Calculated properties

Q: What does transition-state theory on optB88-vdW//r²SCAN+rVV10 give for dicarbonyl(cyclopentadienyl)cobalt adsorbed on bare Cu(111) surface (surface cell area 0.88 nm², p = 10 Pa) (remark: not checked against measurements; a structure isn't fully relaxed)?
A: The lg θeq for molecular adsorption at 250 °C, with no reactions considered is -4.9.

Task: estimate the ωB97M-V//r²SCAN+rVV10 result for HfCl4 adsorbed on a full inhibitor layer of isopropanol (bound by iPrOH + OH* → C3H7O* + H2O; 5.0 per nm²) on a-HfO2 (6.7 OH/nm²) (simulation cell cross-section 1.19 nm²) (remark: not checked against measurements; one patch of a glass that a learned potential made).
Answer: E_ads of the molecule (negative = bound) -0.52 eV

Q: What does transition-state theory on ωB97M-V//r²SCAN+rVV10 give for the reaction [C2H6N]* + Ru(EtCp)2 → EtCp* + [C2H6N]Ru(EtCp) (Ru(EtCp)2 = bis(ethylcyclopentadienyl)ruthenium) at a full inhibitor layer of (dimethylamino)trimethylsilane (bound by SiMe3(NMe2) → SiC3H9* + C2H6N*; 0.7 per nm²) on dried amorphous SiO2, with strained, exposed Si and 1.4 free OH per nm² (1.45 nm² cell, gas at 10 Pa) (remark: not checked against measurements; a higher saddle may lie on the way; from a constrained structure, not a true saddle; one patch of a glass that a learned potential made; the slab has a lower form; with estimated vibrations)?
A: The log10 of the net turnover frequency in s⁻¹ at 150 °C, neglecting competing reactions is -46.8, the log10 of the net turnover frequency in s⁻¹ at 250 °C, neglecting competing reactions is -38.5 and the log10 of the net turnover frequency in s⁻¹ at 350 °C, neglecting competing reactions is -32.8.

Q: What does optB88-vdW//r²SCAN+rVV10 give for the reaction RuCpEt(CO)2 → Ru(C5H5)Et(CO)* + CO* (RuCpEt(CO)2 = dicarbonyl(cyclopentadienyl)(ethyl)ruthenium) at a full inhibitor layer of bis(dimethylamino)dimethylsilane (bound by SiMe2(NMe2)2 → SiC4H12N* + C2H6N*; 1.1 per nm²), less one molecule per cell, on bare TiN(100) (1.78 nm² cell) (remark: not checked against measurements; other bonds change too)?
A: The ΔE, separated reactants → adsorbed products is -1.06 eV.

Task: estimate the transition-state theory on optB88-vdW//r²SCAN+rVV10 result for the reaction Mo(NtBu)2(NMe2)2 → Mo(NtBu)2(NMe2)* + NMe2* (Mo(NtBu)2(NMe2)2 = bis(tert-butylimido)bis(dimethylamido)molybdenum) at a full inhibitor layer of aniline (bound by aniline → C6H6N* + ½ H2; 2.7 per nm²) on bare W(110) surface (surface cell area 1.48 nm², p = 10 Pa) (remark: not checked against measurements; with estimated vibrations).
Answer: log10 k_fwd (k_fwd in s⁻¹, adsorbed reactant) at 250 °C -14.4

Q: What does optB88-vdW//r²SCAN+rVV10 give for (cyclopentadienyl)tris(dimethylamido)hafnium adsorbed on Ru(0001) with a (2×2) overlayer of 0.25 ML O in hcp hollow sites (simulation cell cross-section 1.01 nm²) (remark: not checked against measurements; crowded by its periodic images; the adsorbed molecule has a nearly broken bond)?
A: The E_ads of the molecule (negative = bound) is -2.19 eV.